DFT results

When MgCp2 adsorbed on Si(111), with one Cl on each top Si atom (coverage 0.87 per nm², intact) is calculated with r²SCAN+rVV10, the d_min(Mg_ads···Cl_surf), nonbonded is 3.96 Å.